Simulation summary

## parallel bilayer GaSe at the midpoint of the sliding path from AbbA BccB to AbbA CaaC, compressive normal stress of 1 GPa across the layers, letters run bottom to top, capital letters denote anions
DFT-LDA results
remark: not checked against measurements
enthalpy (energy) relative to the AbbA BccB stacking: 24.52 meV per unit cell
interlayer distance between facing atomic planes: 3.064 Å